the aqueous cleavage of the Si-H bond of Si(OSiH3)2(SiH3)-H (a cluster model of silicon's native oxide) by OH⁻ with N(CH3)4⁺, 3 further explicit waters, etchant at 1 mol/L, its parts already together, associative path by ωB97M-V/C-PCM//B3LYP-D4 (remark: this method missed its lab check; the change with temperature is unreliable) → lg(k/s⁻¹) per bond from Eyring theory at 80 °C and c(preassociated etchant) = 1 mol/L 7.2
aqueous cleavage of the Si-Sb bond of Si(OH)3-SbH2 (a cluster model of antimony-doped silicon) by F⁻, 1 M etchant, 3 more waters treated explicitly, associative channel by ωB97M-V/C-PCM//B3LYP-D4 (remark: this method missed its lab check; the change with temperature is unreliable) → lg(k/s⁻¹) per bond from Eyring theory at 80 °C and c(etchant) = 1 mol/L 6.3
the aqueous cleavage of the Al-O bond of AlF2(H2O)-OAl(OH)2(H2O) (a cluster model of Al2O3) by H3PO4, 3 further explicit waters, etchant at 1 mol/L, a path on which the metal first binds the new group by LC-ωPBE-D3(BJ)/SMD//B3LYP-D4 (remark: this method missed its lab check; the metal has fewer neighbors than in many solids, so may react far more easily than its film; the metal may hold too few waters; ωB97M-V's barriers on metals are below measured ones; forms with a further bridge, which can be much lower, were left out) → lg(k/s⁻¹) per bond from Eyring theory at 25 °C and c(etchant) = 1 mol/L 6.1
aqueous oxidation of the Si(OH)-Si back bond at a corner site of an H-capped Si10 cluster modelling silicon (111), by H$_{2}$O$_{2}$ with NH$_{3}$, 3 additional explicit water molecules, 1 M preassociated etchant, stepwise oxidation by ωB97M-V/C-PCM//B3LYP-D4 (remark: this method missed its lab check; the change with temperature is unreliable; rough, as its top isn't a saddle) → lg(k/s⁻¹) per bond from Eyring theory at 80 °C and c(preassociated etchant) = 1 mol/L 2.0
solution-phase Si-Si bond oxidation of Si(SiH$_{3}$)$_{2}$(OH)-SiH$_{3}$ (Si cluster model, oxidizer: H$_{2}$O$_{2}$, solvent: water), stepwise oxidative pathway, 1 M etchant, 4 added explicit waters by LC-ωPBE-D3(BJ)/SMD//B3LYP-D4 (remark: this method missed its lab check; the change with temperature is unreliable) → lg(k/s⁻¹) per bond from Eyring theory at 80 °C and c(etchant) = 1 mol/L -4.5
aqueous oxidation of the Si-Si bond of Si(OH)3-SiH2BH3⁻ (a cluster model of boron-doped silicon) by H2O2, 3 additional explicit water molecules, 1 M etchant, single-step oxidation by ωB97M-V/C-PCM//B3LYP-D4 (remark: this method missed its lab check; the change with temperature is unreliable; another saddle is lower in this method) → lg(k/s⁻¹) per bond from Eyring theory at 80 °C and c(etchant) = 1 mol/L -8.3
the aqueous cleavage of the W-O bond of WO2(OH)-OWO2OH (a cluster model of WO3) by HF with H3O⁺, 3 further explicit waters, etchant at 1 mol/L, its parts already together, a path on which the metal first binds the new group by PBE0-D3(BJ)/SMD//B3LYP-D4 (remark: this method missed its lab check; the change with temperature is unreliable; rough, as its top isn't a saddle; the metal has fewer neighbors than in many solids, so may react far more easily than its film; the metal may hold too few waters; ωB97M-V's barriers on metals are below measured ones; forms with a further bridge, which can be much lower, were left out) → lg(k/s⁻¹) per bond from Eyring theory at 80 °C and c(preassociated etchant) = 1 mol/L 6.3
the aqueous cleavage of the Ge-Si bond of GeH2(SiH3)-SiH3 (a cluster model of SiGe) by HF2⁻, 6 further explicit waters, etchant at 1 mol/L, direct path with no adduct by PBE0-D3(BJ)/SMD//B3LYP-D4 (remark: this method missed its lab check; the change with temperature is unreliable; ωB97M-V's barriers for Ge and SiGe are far above those from measured etch rates) → lg(k/s⁻¹) per bond from Eyring theory at 80 °C and c(etchant) = 1 mol/L -12.9
aqueous SiF$_{3}$-OSiH$_{3}$ + HF$_{2}$⁻ reaction (Si–O cleavage, SiO$_{2}$ cluster model), no extra explicit waters, [etchant] = 1 mol/L, by an associative mechanism by LC-ωPBE-D3(BJ)/SMD//B3LYP-D4 (remark: this method missed its lab check; the change with temperature is unreliable; with so few waters the barrier may be far off) → lg(k/s⁻¹) per bond from Eyring theory at 80 °C and c(etchant) = 1 mol/L 3.9
reaction of F⁻ with the Si(SiH$_{3}$)$_{3}$–Br cluster model of halogen-etched Si that breaks the Si–Br bond in water, 1 M etchant, 4 more waters treated explicitly, associative channel by PBE0-D3(BJ)/SMD//B3LYP-D4 (remark: this method missed its lab check; the change with temperature is unreliable; rough, as its top isn't a saddle) → lg(k/s⁻¹) per bond from Eyring theory at 80 °C and c(etchant) = 1 mol/L 6.8
the aqueous cleavage of the Zr-O bond of Zr(OH)3-OZr(OH)3 (a cluster model of ZrO2) by oxalic acid, 3 further explicit waters, etchant at 1 mol/L, a path on which the metal first binds the new group by r2SCAN-D4/SMD//B3LYP-D4 (remark: this method missed its lab check; the change with temperature is unreliable; the metal has fewer neighbors than in many solids, so may react far more easily than its film; the metal may hold too few waters; ωB97M-V's barriers on metals are below measured ones; forms with a further bridge, which can be much lower, were left out) → lg(k/s⁻¹) per bond from Eyring theory at 80 °C and c(etchant) = 1 mol/L 5.7
Ge-Ge bond-breaking attack of HF$_{2}$⁻(aq) on the Ge(GeH$_{3}$)(OH)$_{2}$-GeH$_{3}$ cluster model of germanium, no extra explicit waters, [etchant] = 1 mol/L, by an associative mechanism by ωB97M-V/C-PCM//B3LYP-D4 (remark: this method missed its lab check; the change with temperature is unreliable; with so few waters the barrier may be far off; ωB97M-V's barriers for Ge and SiGe are far above those from measured etch rates) → lg(k/s⁻¹) per bond from Eyring theory at 80 °C and c(etchant) = 1 mol/L -2.3
the aqueous cleavage of the Ge-H bond of GeF3-H by F⁻, 3 further explicit waters, etchant at 1 mol/L, associative path by ωB97M-V/C-PCM//B3LYP-D4 (remark: this method missed its lab check; the change with temperature is unreliable; ωB97M-V's barriers for Ge and SiGe are far above those from measured etch rates) → lg(k/s⁻¹) per bond from Eyring theory at 80 °C and c(etchant) = 1 mol/L -2.0
Si(CH$_{3}$)(OH)$_{2}$-NHSiH$_{3}$ + NH$_{4}$⁺/F⁻ (aqueous Si–N cleavage, SiCN cluster model), 3 additional explicit water molecules, 1 M preassociated etchant, associative pathway by ωB97M-V/C-PCM//B3LYP-D4 (remark: this method missed its lab check; the change with temperature is unreliable; ωB97M-V's Si-N barriers are far below those from measured etch rates) → lg(k/s⁻¹) per bond from Eyring theory at 80 °C and c(preassociated etchant) = 1 mol/L 1.8
the aqueous cleavage of the Sc-N bond of ScCl2(H2O)-NHSc(OH)2(H2O) (a cluster model of ScN) by OH⁻, 3 further explicit waters, etchant at 1 mol/L, hydrolysis by LC-ωPBE-D3(BJ)/SMD//B3LYP-D4 (remark: this method missed its lab check; the change with temperature is unreliable; the metal has fewer neighbors than in many solids, so may react far more easily than its film; the metal may hold too few waters; ωB97M-V's barriers on metals are below measured ones; forms with a further bridge, which can be much lower, were left out) → lg(k/s⁻¹) per bond from Eyring theory at 80 °C and c(etchant) = 1 mol/L 4.9
aqueous cleavage of the Ge-O bond of Ge(OH)3-OSiH3 (a cluster model of SiGe's oxide) by oxalic acid, 1 M etchant, 3 more waters treated explicitly, associative channel by ωB97M-V/C-PCM//B3LYP-D4 (remark: this method missed its lab check; the change with temperature is unreliable) → lg(k/s⁻¹) per bond from Eyring theory at 80 °C and c(etchant) = 1 mol/L 2.0
Ge-Si bond breaking by H2O, with assistance from NH$_{3}$, in the water-solvated Ge(SiH$_{3}$)$_{2}$(OH)-SiH$_{3}$ cluster model of SiGe, 1 M etchant, 3 more waters treated explicitly, associative channel by PBE0-D3(BJ)/SMD//B3LYP-D4 (remark: this method missed its lab check; the change with temperature is unreliable; ωB97M-V's barriers for Ge and SiGe are far above those from measured etch rates) → lg(k/s⁻¹) per bond from Eyring theory at 80 °C and c(etchant) = 1 mol/L -6.1
Si-Ge bond oxidation in SiGe (modeled as a Si(OH)$_{2}$F-GeH$_{3}$ cluster) by peracetic acid (PAA) in aqueous solution, stepwise oxidative pathway, 1 M etchant, 3 added explicit waters by LC-ωPBE-D3(BJ)/SMD//B3LYP-D4 (remark: this method missed its lab check; the change with temperature is unreliable; ωB97M-V's barriers for Ge and SiGe are far above those from measured etch rates) → lg(k/s⁻¹) per bond from Eyring theory at 80 °C and c(etchant) = 1 mol/L -1.6
the aqueous cleavage of the Si-Ge bond of SiH-Ge at a corner of a ten-atom cage cut from silicon and capped with H, as on a (111) face, with Si elsewhere (a cluster model of SiGe) by HF, 3 further explicit waters, etchant at 1 mol/L, associative path by PBE0-D3(BJ)/SMD//B3LYP-D4 (remark: this method missed its lab check; the change with temperature is unreliable; rough, as its top isn't a saddle; ωB97M-V's barriers for Ge and SiGe are far above those from measured etch rates) → lg(k/s⁻¹) per bond from Eyring theory at 80 °C and c(etchant) = 1 mol/L -6.3
aqueous-phase silicon–nitrogen bond hydrolysis assisted by NH$_{3}$ in silicon nitride modeled as the Si(NH$_{2}$)(OH)$_{2}$-NH$_{2}$ cluster, 1 M etchant, 3 more waters treated explicitly, associative channel by DLPNO-CCSD(T)/CBS//B3LYP-D4 plus ωB97M-V/SMD solvation (remark: this method missed its lab check; the change with temperature is unreliable; ωB97M-V's Si-N barriers are far below those from measured etch rates) → lg(k/s⁻¹) per bond from Eyring theory at 80 °C and c(etchant) = 1 mol/L 2.8
the aqueous cleavage of the Si-H bond of Si(SiH3)3-H (a cluster model of silicon) by HF2⁻, 6 further explicit waters, etchant at 1 mol/L, associative path by ωB97M-V/C-PCM//B3LYP-D4 (remark: this method missed its lab check; the change with temperature is unreliable) → lg(k/s⁻¹) per bond from Eyring theory at 80 °C and c(etchant) = 1 mol/L -5.6
the aqueous cleavage of the Ga-O bond of Ga(OH)F(H2O)-OGa(OH)2(H2O) (a cluster model of Ga2O3) by H2O2 (keeping its O-O bond), 3 further explicit waters, etchant at 1 mol/L, a path on which the metal first binds the new group by PBE0-D3(BJ)/SMD//B3LYP-D4 (remark: this method missed its lab check; the change with temperature is unreliable; the metal has fewer neighbors than in many solids, so may react far more easily than its film; the metal may hold too few waters; ωB97M-V's barriers on metals are below measured ones; forms with a further bridge, which can be much lower, were left out) → lg(k/s⁻¹) per bond from Eyring theory at 80 °C and c(etchant) = 1 mol/L 7.1
aqueous-phase hydrolysis of the Sc-O linkage by water in the Sc(OH)F(H$_{2}$O)-OSc(OH)$_{2}$(H$_{2}$O) cluster representing Sc$_{2}$O$_{3}$, microsolvated by 3 additional waters, hydrolysis in pure water by PBE0-D3(BJ)/SMD//B3LYP-D4 (remark: this method missed its lab check; the change with temperature is unreliable; the metal has fewer neighbors than in many solids, so may react far more easily than its film; the metal may hold too few waters; ωB97M-V's barriers on metals are below measured ones; forms with a further bridge, which can be much lower, were left out) → log10 of the per-bond transition state theory rate in s⁻¹ at 80 °C in pure H2O 7.8
aqueous oxidation of the SiH(OH)-Si back bond at an edge site of an H-capped Si10 cluster modelling silicon (100), by peracetic acid with HF, 3 additional explicit water molecules, 1 M preassociated etchant, stepwise oxidation by ωB97M-V/C-PCM//B3LYP-D4 (remark: this method missed its lab check; the change with temperature is unreliable) → lg(k/s⁻¹) per bond from Eyring theory at 80 °C and c(preassociated etchant) = 1 mol/L -1.5